{"compound": "reaction Ni(dmap)2* → Ni(CH3N(CH3)CH2C(CH3)O)(dmap)* + H* on Al/Ni-terminated NiAl(110) precovered with 1.8 CH3CH(CH2)CH3 per nm²", "system": "1.64 nm² cell, dmap: 1-dimethylamino-2-propoxide", "method": "RPBE//rev-vdW-DF2", "remark": "the barrier may be far too high, as the path may not begin at the reactant's lowest pose", "activation energy (Ea) relative to the adsorbed reactant state [eV]": 1.77, "ΔΔE_TS (covered − clean, each vs. gas phase) [eV]": 0.30}